Calculated properties

Pd2GeSi(010) (No. 26), film 18.8 angstroms in thickness
functional: PBE
electronic DOS in a window of about ±0.2 eV centered on the Fermi energy: 0.399 states/eV per atom

PtBi2 (No. 157), Pb substituting for Bi (PbBi) (site 1 of 3), 5.56% Pb-doped
functional: r²SCAN
lattice parameter along the a axis: 6.639 Å
lattice parameter c: 6.303 Å
mean dopant-site bond length (CN = 3): 2.797 Å
relative change in mean atomic volume: -0.323 %

2H-WTe2, freestanding sheet, 1L nanosheet
functional: r²SCAN
E_vac − E_CBM: 3.6 eV

Bi3SbTe6, neutral Te monovacancy (VTe) (site 1 of 6) in a sheet, supercell of 20 atoms
functional: optB88-vdW
IP: 5.0 eV

MgHgS2 (No. 160), As substituting for S (AsS) (next to 1 Hg and 3 Mg), site fraction 1/14
functional: r²SCAN
theoretical largest energy gap near the Fermi level: 0.939 eV
theoretical highest occupied to lowest unoccupied eigenvalue gap: 0.000 eV

WZ AlAs, neutral As monovacancy (VAs), supercell of 36 atoms
functional: LDA
average outward displacement of the defect's nearest neighbors: -0.271 Å
largest host-atom relaxation distance: 0.502 Å

Li6AgZn (R-3m), (10-10) surface, 3.9 Å film
functional: r²SCAN
electron work function: 2.6 eV

ε-Cu3Sn(100) (No. 59), film 8.5 angstroms in thickness
functional: LDA
electron work function: 4.8 eV

CaMgC4 (Cm), (010) surface, 7.4 Å film
functional: LAK
IP: 6.3 eV

InGaS2 (No. 160), Pb substituting for In (PbIn), site fraction 1/7
functional: LDA
remark: doubtful: it includes the strain energy of another functional's geometry
substitution energy: 1.7 eV

AgO, (101)-oriented film, ~8 Å thick, outermost O replaced by N
functional: PBEsol
⟨d_NN⟩: 2.040 Å
thickness d from the bottommost to the topmost atom: 6.588 Å
substituent–host nearest-neighbor distance in the film: 1.980 Å

MgZnO2(110) (No. 123), film 4.3 angstroms in thickness
functional: PBE
E_vac − E_CBM: 3.4 eV